First-principles data

MoO6W in P2_1/m was studied in HSE06, where its calculated smallest direct band-gap energy E_g,dir equals 3.62 eV and its calculated band gap with SOC equals 2.64 eV.
Within r²SCAN, CsNaNb16O32Sr6 in Pm is found to have a cell volume per atom of 13.7 Å^3/atom.
Within r2SCAN+rVV10, Hg4MgS4Se in P1 is found to have a theoretical density of 6.71 g cm⁻³ and an E_coh per atom of 2.45 eV atom⁻¹.
Ba2CaI2O2 in I4/mmm was studied in r²SCAN, where its total magnetic moment per atom equals 0.00 μB/atom.